crystal & symmetry & case & theory & remark & result \\
\hline
Mg4BeCdTe6 & Cm & - & PBEsol & - & static dielectric constant 8.8 \\
Mg4TiAg & P4/mmm & on the lattice of Mg4ScAg & LDA & - & mean density of states in a window of roughly ±0.2 eV centred on EF 0.698 states/eV per atom \\
YLuO3 & R32 & - & PBEsol & - & bulk modulus 154 GPa \\
L12 FePd3 & - & - & r2SCAN & - & atomic volume 14.4 A^3/atom \\
SnNI & P4/nmm & on the lattice of CeNI & LDA+U & - & mean density of states in a window of roughly ±0.2 eV centred on EF 0.762 states/eV per atom \\
Ba2Sr2Ti2Te7Se & P1 & at a pressure of 2 GPa & HSE06 & - & computed band gap Eg 1.42 eV \\
BaTiP2S8 & P-3 & +4.5% biaxial strain in the (0001) plane & r2SCAN & - & lattice strain Δd/d0 of the (0001) planes -2.628 % \\
Fe5S4 & I4/m & - & PET-OMat-S (machine-learned potential) & - & Hill-averaged shear modulus GH 43.89 GPa; Hill-averaged Young's modulus 62.05 GPa; elastic modulus C11 75.06 GPa; elastic modulus C12 31.63 GPa; elastic modulus C13 -28.33 GPa; elastic modulus C33 44.13 GPa \\
Li3VSe2Te2 & Cmm2 & using the Li3NbSe2Te2 cell parameters & HISS & without LO-TO splitting & ω_max(Γ) 426 cm-1 \\
AlSn3C3N & Pm & - & HSE06 & - & calculated density 6.158 g cm⁻³; average nearest-neighbour interatomic distance 2.079 Å; unit-cell parameter a 5.629 Å; b lattice parameter 3.467 Å; unit-cell edge length c 5.985 Å; β (conventional cell) 90.35 ° \\
WPtAg & P4/nmm & - & HSE06 & - & lowest ω_opt(Γ) (< 0 if imaginary) 38.33 cm-1 \\
ScAl3N4 & Amm2 & at a pressure of 20 GPa & r2SCAN & - & lowest ω_opt(Γ) (< 0 if imaginary) 161.5 cm-1; Tr(κL)/3 at room temperature 91.63 W/mK; mean phonon thermal conductivity κph at room temperature, excluding phonon-isotope scattering 91.71 W/mK \\
CsLuO2 & P6_3/mmc & - & PBEsol & - & CBM effective mass 0.43 m0 \\
LaGd2Al3Te6 & P1 & - & MACE-MPA-0 (machine-learned potential) & - & bulk modulus 46 GPa \\
InAl5P3Sb3 & P3m1 & - & AK13 & - & CBM effective mass 0.26 m0 \\
BeZnHg4TeSe5 & Cm & - & HSE06 & - & computed band gap Eg 0.75 eV \\
BaSrIrNiO6 & F-43m & - & PBEsol & - & unit-cell parameter a 7.881 Å; calculated density 7.759 g cm⁻³; average nearest-neighbour interatomic distance 2.114 Å \\
LiNbSe3 & R3c & - & MACE-MPA-0 (machine-learned potential) & - & atomic volume 22.9 A^3/atom \\
BaLa2Ir & R3m & - & MACE-MPA-0 (machine-learned potential) & - & bulk modulus 22 GPa \\
AgCuAl2 & I4/mmm & - & r2SCAN-L & - & mean density of states in a window of roughly ±0.2 eV centred on EF 0.356 states/eV per atom; Fermi-surface average of vF 8.989 10⁵ m/s \\
TiV2C2 & Immm & - & r2SCAN & - & lowest ω_opt(Γ) (< 0 if imaginary) 222.7 cm-1 \\
Ir4Bi4Se3S & R3 & - & PET-MAD-S 1.6 (machine-learned potential) & - & bulk modulus 126 GPa \\
LaZnSn2 & P4/nmm & on the lattice of YZnSn2 & r2SCAN & - & mean density of states in a window of roughly ±0.2 eV centred on EF 0.358 states/eV per atom \\
BaCu2SiS3Se & P1 & - & r2SCAN & - & lowest ω_opt(Γ) (< 0 if imaginary) 37.43 cm-1 \\
W2MoSi6 & Fmmm & - & PET-OMAD-S (machine-learned potential) & - & Hill-averaged shear modulus GH 165.5 GPa; Hill-averaged Young's modulus 393.6 GPa; Voigt-Reuss-Hill Poisson ratio ν_VRH 0.189; aggregate compressional wave velocity VP 7.027 km/s; transverse acoustic velocity vT in polycrystalline form 4.351 km/s; elastic Debye temperature θD 602.2 K \\
stannite Cu2CdSiTe4 & - & - & B3LYP+SOC & - & atomic volume 29.9 A^3/atom \\
MgHgZnSe3 & P3m1 & -2% biaxial strain in the (11-20) plane & PET-MAD-S 1.6 (machine-learned potential) & without LO-TO splitting & ω_max(Γ) 309 cm-1 \\
CaPt3Cu2 & P6/mmm & using the BaPt3Cu2 cell parameters & HSE12s+SOC & - & computed band gap Eg 0.00 eV \\
Ba4SbBiO & I4mm & - & SevenNet-0 (machine-learned potential) & without LO-TO splitting & ω_max(Γ) 208 cm-1 \\
RuIn3 & P4_2/mnm & [110] axis strained uniaxially by +2.4% & vdW-DF & doubtful: the gap is so narrow that the bands may be crossed or inverted & computed minimum direct band gap 0.436 eV \\
TiAs & P63/mmc & +4.5% uniaxial strain along [11-20] & LAK & - & atomic volume 18.1 A^3/atom \\
CsCdZn3As3 & Pmm2 & - & r2SCAN+rVV10 & doubtful: the gap is so narrow that the bands may be inverted & harmonic average of the effective mass of holes over crystal directions 0.272 m0 \\